Calculated properties

Crystal & Symmetry & Functional & Result \\
\hline
YCo4Ni & P-6m2 & SevenNet-0 (machine-learned potential) & Hill shear modulus 50.68 GPa; VRH Young's modulus 136.4 GPa; C$_{11}$ 198.9 GPa; C$_{12}$ 116.8 GPa; C$_{13}$ 111.2 GPa; C$_{33}$ 260.6 GPa \\
ScIn3O6 & R3 & DFT (LDA) & Hill shear modulus 69.90 GPa; VRH Young's modulus 186.3 GPa; C$_{11}$ 308.5 GPa; C$_{12}$ 166.5 GPa; C$_{13}$ 129.3 GPa \\